DFT results

When a (010)-oriented Sr6Te3SeS2 surface (space group C2/m, #12) (top layer Sr2TeS, then Sr2TeSe) is calculated with r2SCAN+rVV10, the surface formation energy is 0.8 J m⁻².

When a (01-12)-oriented Y4RhIr2 surface (space group R-3m, #166) (top layer a half layer of Rh, then 2 Y) is calculated with r2SCAN, the surface formation energy is 1.3 J m⁻².

We ran r2SCAN on a (10-11)-oriented V2PdC surface (space group R-3m, #166) (top layer a half layer of Pd, then V) and found that its surface formation energy is 2.4 J m⁻².

When a (0001)-oriented CoGa4 surface (space group R-3m, #166) (top layer Ga, then Ga and Co) is calculated with r2SCAN, the surface formation energy is 1.2 J m⁻².